VTiPb₂O₆ [#107] was studied in HSE06, where its calculated direct band gap equals 3.18 eV.

Cu₃YAs₂ [#59] (spin-unpolarized) was studied in r²SCAN, where its ρ equals 7.32 g/cc, its cohesive energy (E_coh) equals 4.15 eV atom⁻¹ and its DOS at the Fermi level equals 0.235 per eV per atom.

Within r2SCAN+rVV10, Sn₂ZrO₄ [#12] is found to have a ρ of 5.66 g/cc, an energy relative to competing phases of 116 meV atom⁻¹ and a cohesive energy (E_coh) of 5.82 eV atom⁻¹.

Within r²SCAN, Ni₃BaSe₄ [#8] is found to have a magnetic moment per atom of 0.00 μB per atom.

a (103)-oriented SnHgGeAs₂ surface [#74] was studied in r2SCAN+rVV10, where its work function φ equals 4.57 eV.

Within r²SCAN, a (110)-oriented D03 GaFe₃ surface is found to have a surface energy σ of 1.87 J m-2.

As measured, MnGeN2 (Pna21) has a density of 5.15 g/cm³ (MgGeN2 type, orthorhombic, hydrostatic displacement in CCl4). MnGeN₂ [#33] was studied in derived from the RPA on the volume (on r2SCAN's orbitals), where its RPA mass density equals 5.37 g/cc.

Within G0W0 with spin-orbit coupling, TaAgS₃ [#144] is found to have a calculated bandgap energy of 1.57 eV.

The (11-24) surface of Ca2MnAl3 [P63/mmc] was studied in r²SCAN, where its surface energy σ equals 1.05 J m-2.

Within r²SCAN, TcMo₃N₄ [#186] is found to have a ρ of 9.21 g/cc, an energy relative to competing phases of 116 meV atom⁻¹, a cohesive energy (E_coh) of 5.70 eV atom⁻¹ and a DOS at the Fermi level of 0.33 per eV per atom.

Within HSE06+D3, WHfO₅ [#2] is found to have a formation energy from the elements of -2.72 eV atom⁻¹.

InZr2SiN5 [P2/c] was studied in r²SCAN, where its formation energy from the elements equals -1.22 eV atom⁻¹.